1. CuAu-ordered Ga0.5Al0.5As (P-4m2): DFT (LDA) total-energy difference E − E_R3m 1.43 meV atom⁻¹
2. aluminum monotelluride (R-3m): rev-vdW-DF2 total-energy difference E − E_R3m 2.13 meV atom⁻¹
3. indium monoselenide (I4/mmm): HSE06+D3(BJ) (remark: doubtful: it includes the strain energy of another functional's geometry) total-energy difference E − E_R3m 14.80 meV atom⁻¹
4. niobium gallium carbide MAX phase: HISS (remark: doubtful: it includes the strain energy of another functional's geometry) total-energy difference E − E_R3m -4.25 meV atom⁻¹
5. germanium carbide (P42/mnm): DFT-PBEsol total-energy difference E − E_R3m 102.2 meV atom⁻¹
6. ordered Cd0.5Zn0.5Te (P-4m2): DFT-PBEsol total-energy difference E − E_R3m -7.61 meV atom⁻¹
7. ZnHOF (Pmn21): DFT-r2SCAN total-energy difference E − E_R3m -8.63 meV atom⁻¹
8. cubic germanium telluride (Fm-3m): DFT-HSE06 (remark: doubtful: it includes the strain energy of another functional's geometry) total-energy difference E − E_R3m 34.89 meV atom⁻¹